An O atom (bonded to 3 Ga; 2.55 Å from the defect) at interstitial H (charge +1; as a hydroxyl; nearest metals Ga at 2.5 Å, Ga at 2.5 Å, Ga at 2.7 Å, Ga at 2.8 Å and Ga at 3.1 Å) in a-In-Ga-O (cation ratio In:Ga = 1:5) was studied in LAK on r²SCAN geometries (remark: such values missed their lab check; a learned potential made the glass), where its NQCC C_Q for ¹⁷O equals 4.61 MHz.
An O atom (bonded to 2 In and 2 Ga at 1.97 to 2.27 Å) in amorphous multicomponent oxide with In, Ga and Zn cations in a mole ratio of 10:1:1 (defect-free, quenched sample 3) was studied in r²SCAN with semicore states (remark: such values missed their lab check; a learned potential made the glass), where its NQCC C_Q for ¹⁷O equals 1.78 MHz.
Within r2SCAN meta-GGA, an O atom (bonded to 2 In, 1 Ga and 1 Zn; 3.87 Å from the defect) at interstitial H (charge -1; as H on metal; nearest metals Ga at 1.6 Å, Ga at 2.1 Å, Zn at 2.9 Å, Ga at 3.2 Å and Ga at 3.2 Å) in amorphous In-Ga-Zn oxide (In:Ga:Zn = 2:1:2) (remark: such values missed their lab check; a learned potential made the glass; usually not the lowest form at this charge; the sign means little, as η is near 1) is found to have a NQCC C_Q for ¹⁷O of 2.90 MHz and a η (EFG) of 0.90.
Within LAK on r²SCAN geometries, an O atom (bonded to 2 In and 1 Ga; 3.81 Å from the defect) at an O vacancy (charge 0; the missing O was bonded to 4 In; nearest metals In at 1.7 Å, In at 2.1 Å, In at 2.5 Å, In at 2.6 Å and Ga at 3.8 Å) in a-In-Ga-O (cation ratio In:Ga = 1:1) (remark: such values missed their lab check; a learned potential made the glass; includes a lasting rearrangement of the glass) is found to have a NQCC C_Q for ¹⁷O of -3.66 MHz.
An O atom (bonded to 1 In, 2 Ga and 1 Zn; 2.95 Å from the defect) at an O vacancy holding two H (charge +2; as one H on metal and a hydroxyl; the missing O was bonded to 2 In and 1 Ga; nearest metals Ga at 1.9 Å, In at 2.1 Å, In at 2.2 Å, Ga at 3.2 Å and Ga at 3.2 Å) in amorphous multicomponent oxide with In, Ga and Zn cations in a mole ratio of 1:3:2 was studied in HSE06 on r²SCAN geometries (remark: such values missed their lab check; a learned potential made the glass), where its NQCC C_Q for ¹⁷O equals -1.57 MHz.
An O atom (bonded to 2 Ga and 1 Zn; 2.86 Å from the defect) at an O vacancy holding one H (charge -1; as H on metal; the missing O was bonded to 2 Ga and 1 Zn; nearest metals Zn at 1.7 Å, Ga at 1.7 Å, Ga at 2.9 Å, Ga at 3.5 Å and In at 3.8 Å) in reduced-density amorphous InGaZnO4 (ρ = 4.75 g cm⁻³) was studied in r2SCAN meta-GGA (remark: such values missed their lab check; a learned potential made the glass; metals trap two of the electrons, and in HSE06 such forms are almost never as stable as charge +1), where its NQCC C_Q for ¹⁷O equals 4.67 MHz and its η (EFG) equals 0.57.
Within HSE06 on r²SCAN geometries, an O atom (bonded to 3 Ga; 2.86 Å from the defect) at an O vacancy (charge +2; the missing O was bonded to 3 Ga; nearest metals Ga at 2.5 Å, Ga at 2.7 Å, Ga at 3.3 Å, Zn at 3.3 Å and Zn at 3.4 Å) in amorphous In-Ga-Zn oxide (In:Ga:Zn = 1:2:1) (remark: such values missed their lab check; a learned potential made the glass; includes a lasting rearrangement of the glass) is found to have a NQCC C_Q for ¹⁷O of 4.93 MHz.
An O atom (bonded to 3 Ga; 2.84 Å from the defect) at interstitial H (charge -1; as H on metal; nearest metals Ga at 1.6 Å, Ga at 2.4 Å, Ga at 2.6 Å, Ga at 2.9 Å and Ga at 2.9 Å) in a-Ga2O3 was studied in HSE06 on r²SCAN geometries (remark: such values missed their lab check; a learned potential made the glass; the structure isn't a minimum in HSE06; usually not the lowest form at this charge), where its NQCC C_Q for ¹⁷O equals -4.98 MHz.